Computed values

the aqueous conversion of [Al(C2H5NO2)(OH)(H2O)4]²⁺ (octahedral, singlet, ligand bound by 1 carboxyl O, protonated at amine N) to [Al(C2H5NO2)(OH)(H2O)3]²⁺ (trigonal bipyramidal, singlet, ligand bound by 1 carboxyl O, protonated at amine N) (balanced by liquid water; ligand, in any protonation state: glycinate) was studied in PBE0-D3(BJ)/SMD//B3LYP-D4 with no outer waters (remark: not checked against measurements), where its standard Gibbs energy change at 25 °C equals 16.7 kJ/mol.
Within ωB97M-V/SMD//B3LYP-D4 with no outer waters, the aqueous conversion of [TiO(C2H3O2)2(H2O)2] (distorted pentagonal bipyramidal, singlet, ligand bound by 4 carboxyl O) to [Ti(C2H3O2)(C2H4O2)(OH)3] (octahedral, singlet, ligand bound by 3 carboxyl O, protonated at carboxyl O) (balanced by liquid water; ligand, in any protonation state: acetate) (remark: not checked against measurements) is found to have a standard Gibbs energy change at 25 °C of 10.2 kJ/mol.
Within PBE0-D3(BJ)/SMD//B3LYP-D4 with no outer waters, the aqueous conversion of [Sr(C2H3O2)(H2O)8]⁺ (capped square antiprismatic, singlet, ligand bound by 1 carboxyl O) to [Sr(C2H3O2)(H2O)7]⁺ (dodecahedral, singlet, ligand bound by 1 carboxyl O) (balanced by liquid water; ligand, in any protonation state: acetate) (remark: not checked against measurements) is found to have a standard Gibbs energy change at 25 °C of -8.5 kJ/mol.
the aqueous conversion of [Ga(S2O3)(H2O)5]⁺ (octahedral, singlet, ligand bound by 1 S) to [Ga(S2O3)(H2O)4]⁺ (octahedral, singlet, ligand bound by 1 S and 1 sulfuryl O) (balanced by liquid water; ligand, in any protonation state: thiosulfate) was studied in LC-ωPBE-D3(BJ)/SMD//B3LYP-D4 with no outer waters (remark: not checked against measurements), where its standard Gibbs energy change at 25 °C equals 3.7 kJ/mol.
the aqueous conversion of [Ru(C4H3O6)(H2O)3] (octahedral, doublet, ligand bound by 1 alcohol O and 2 carboxyl O, protonated at alcohol O) to [Ru(C4H3O6)(H2O)4] (octahedral, doublet, ligand bound by 1 alcohol O and 1 carboxyl O, protonated at alcohol O) (balanced by liquid water; ligand, in any protonation state: L-tartrate) was studied in r2SCAN-D4/SMD//B3LYP-D4 with no outer waters (remark: not checked against measurements), where its standard Gibbs energy change at 25 °C equals 29.4 kJ/mol.
Within ωB97M-V/SMD//B3LYP-D4 with no outer waters, the aqueous conversion of [AgCl(H2O)2] (distorted T-shaped, singlet) to [AgCl(H2O)] (linear, singlet) (balanced by liquid water) (remark: not checked against measurements) is found to have a standard Gibbs energy change at 25 °C of -3.3 kJ/mol.
Within PBE0-D3(BJ)/SMD//B3LYP-D4 with no outer waters, the aqueous conversion of [RuF2(OH)2(H2O)2] (octahedral, triplet) to [RuF2(OH)2(H2O)2] (octahedral, singlet) (remark: not checked against measurements) is found to have a standard Gibbs energy change at 25 °C of 50.9 kJ/mol.
Within PBE0-D3(BJ)/SMD//B3LYP-D4 with no outer waters, the aqueous conversion of [Ti(OH)3(H2O)3] (octahedral, doublet) to [Ti(OH)3(H2O)2] (trigonal bipyramidal, doublet) (water gained or lost referenced to the liquid) (remark: not checked against measurements) is found to have a standard Gibbs energy change at 25 °C of -5.0 kJ/mol.
the aqueous conversion of [GeF3(OH)2]⁻ (trigonal bipyramidal, singlet) to [GeF3(OH)2(H2O)]⁻ (octahedral, singlet) (balanced by liquid water) was studied in r2SCAN-D4/SMD//B3LYP-D4 with no outer waters (remark: not checked against measurements), where its standard Gibbs energy change at 25 °C equals 21.6 kJ/mol.
the aqueous conversion of [Fe(NO3)(OH)(H2O)4]⁺ (octahedral, sextet, ligand bound by 1 O) to [Fe(NO3)(OH)(H2O)4]⁺ (pentagonal bipyramidal, sextet, ligand bound by 2 O) (ligand, in any protonation state: nitrate) was studied in ωB97M-V/SMD//B3LYP-D4 with no outer waters (remark: not checked against measurements; a structure keeps a stray imaginary mode), where its standard Gibbs energy change at 25 °C equals -1.6 kJ/mol.
the aqueous conversion of [In(C4H5NO4)(H2O)4]⁺ (capped trigonal prismatic, singlet, ligand bound by 1 amine N and 2 carboxyl O) to [In(C4H5NO4)(H2O)3]⁺ (octahedral, singlet, ligand bound by 1 amine N and 2 carboxyl O) (balanced by liquid water; ligand, in any protonation state: iminodiacetate) was studied in r2SCAN-D4/SMD//B3LYP-D4 with no outer waters (remark: not checked against measurements), where its standard Gibbs energy change at 25 °C equals -0.1 kJ/mol.
the aqueous conversion of [WO2F3(H2O)]⁻ (distorted octahedral, singlet) to [WO2F3]⁻ (trigonal bipyramidal, singlet) (water gained or lost referenced to the liquid) was studied in r2SCAN-D4/SMD//B3LYP-D4 with no outer waters (remark: not checked against measurements), where its standard Gibbs energy change at 25 °C equals 5.3 kJ/mol.
the aqueous conversion of [Zn(C3H4N2)2(H2O)4]²⁺ (octahedral, singlet, ligand bound by 2 ring N, protonated at ring N ×2) to [Zn(C3H4N2)2(H2O)2]²⁺ (tetrahedral, singlet, ligand bound by 2 ring N, protonated at ring N ×2) (balanced by liquid water; ligand, in any protonation state: imidazole) was studied in LC-ωPBE-D3(BJ)/SMD//B3LYP-D4 with no outer waters (remark: not checked against measurements), where its standard Gibbs energy change at 25 °C equals -20.0 kJ/mol.
the aqueous conversion of [Zn(C2H4O7P2)(H2O)4]²⁻ (octahedral, singlet, ligand bound by 2 phosphoryl O, protonated at alcohol O) to [Zn(C2H5O7P2)(OH)(H2O)]²⁻ (tetrahedral, singlet, ligand bound by 2 phosphoryl O, protonated at alcohol O and phosphoryl O) (balanced by liquid water; ligand, in any protonation state: 1-hydroxyethane-1,1-diphosphonate) was studied in ωB97M-V/SMD//B3LYP-D4 with 12 explicit outer waters and a learned potential's vibrations (remark: not checked against measurements; unsure by about 10 kJ/mol), where its standard Gibbs energy change at 25 °C equals 45.0 kJ/mol.
Within ωB97M-V/SMD//B3LYP-D4 with 12 explicit outer waters and a learned potential's vibrations, the aqueous conversion of [Hf(C5H7O2)(OH)3(H2O)] (octahedral, singlet, ligand bound by 2 carbonyl O) to [Hf(C5H7O2)(OH)3(H2O)2] (capped octahedral, singlet, ligand bound by 2 carbonyl O) (balanced by liquid water; ligand, in any protonation state: acetylacetonate) (remark: not checked against measurements; unsure by about 10 kJ/mol) is found to have a standard Gibbs energy change at 25 °C of 10.0 kJ/mol.
the aqueous conversion of [Cu(C4H4NO2)(H2O)] (linear, singlet, ligand bound by 1 amide N) to [Cu(C4H4NO2)(H2O)2] (T-shaped, singlet, ligand bound by 1 amide N) (balanced by liquid water; ligand, in any protonation state: succinimidate) was studied in LC-ωPBE-D3(BJ)/SMD//B3LYP-D4 with no outer waters (remark: not checked against measurements), where its standard Gibbs energy change at 25 °C equals 7.4 kJ/mol.
the aqueous conversion of [Al(C2H6O7P2)(H2O)5]⁺ (octahedral, singlet, ligand bound by 1 phosphoryl O, protonated at alcohol O and phosphoryl O ×2) to [Al(C2H6O7P2)(H2O)4]⁺ (octahedral, singlet, ligand bound by 2 phosphoryl O, protonated at alcohol O and phosphoryl O ×2) (balanced by liquid water; ligand, in any protonation state: 1-hydroxyethane-1,1-diphosphonate) was studied in r2SCAN-D4/SMD//B3LYP-D4 with no outer waters (remark: not checked against measurements), where its standard Gibbs energy change at 25 °C equals -10.5 kJ/mol.
Within PBE0-D3(BJ)/SMD//B3LYP-D4 with no outer waters, the aqueous conversion of [Ca(C2O4)(H2O)6] (dodecahedral, singlet, ligand bound by 2 carboxyl O) to [Ca(C2O4)(H2O)5] (pentagonal bipyramidal, singlet, ligand bound by 2 carboxyl O) (balanced by liquid water; ligand, in any protonation state: oxalate) (remark: not checked against measurements) is found to have a standard Gibbs energy change at 25 °C of -11.8 kJ/mol.
the aqueous conversion of [ScCl(OH)(H2O)4]⁺ (octahedral, singlet) to [ScCl(OH)(H2O)5]⁺ (pentagonal bipyramidal, singlet) (water gained or lost referenced to the liquid) was studied in r2SCAN-D4/SMD//B3LYP-D4 with no outer waters (remark: not checked against measurements), where its standard Gibbs energy change at 25 °C equals 14.8 kJ/mol.
Within LC-ωPBE-D3(BJ)/SMD//B3LYP-D4 with no outer waters, the aqueous conversion of [Zn(HO2)(H2O)5]⁺ (octahedral, singlet, ligand bound by 1 O, protonated at O) to [Zn(H2O2)(OH)(H2O)4]⁺ (octahedral, singlet, ligand bound by 1 OH, protonated at O and coordinated O) (balanced by liquid water; ligand, in any protonation state: peroxide) (remark: not checked against measurements) is found to have a standard Gibbs energy change at 25 °C of -0.4 kJ/mol.
Within ωB97M-V/SMD//B3LYP-D4 with no outer waters, the aqueous conversion of [Sb(SO4)(OH)(H2O)2] (seesaw, singlet, ligand bound by 1 sulfuryl O) to [Sb(SO4)(OH)(H2O)] (seesaw, singlet, ligand bound by 2 sulfuryl O) (balanced by liquid water; ligand, in any protonation state: sulfate) (remark: not checked against measurements) is found to have a standard Gibbs energy change at 25 °C of -5.1 kJ/mol.
Within LC-ωPBE-D3(BJ)/SMD//B3LYP-D4 with no outer waters, the aqueous conversion of [Y(OH)2(H2O)5]⁺ (capped octahedral, singlet) to [Y(OH)2(H2O)6]⁺ (dodecahedral, singlet) (water gained or lost referenced to the liquid) (remark: not checked against measurements) is found to have a standard Gibbs energy change at 25 °C of 10.6 kJ/mol.
the [ZrF₃(OH)₂(H₂O)]⁻(aq) → [ZrF₃(OH)₂]⁻(aq) step (octahedral → TBP, both in the singlet state) (water gained or lost referenced to the liquid) was studied in LC-ωPBE-D3(BJ)/SMD//B3LYP-D4 with no outer waters (remark: not checked against measurements), where its standard Gibbs energy change at 25 °C equals 7.7 kJ/mol.
the aqueous conversion of [NbO(C3H2O4)(OH)2(H2O)]⁻ (distorted octahedral, singlet, ligand bound by 2 carboxyl O) to [NbO(C3H2O4)(OH)2]⁻ (square pyramidal, singlet, ligand bound by 2 carboxyl O) (balanced by liquid water; ligand, in any protonation state: malonate) was studied in PBE0-D3(BJ)/SMD//B3LYP-D4 with no outer waters (remark: not checked against measurements), where its standard Gibbs energy change at 25 °C equals 0.5 kJ/mol.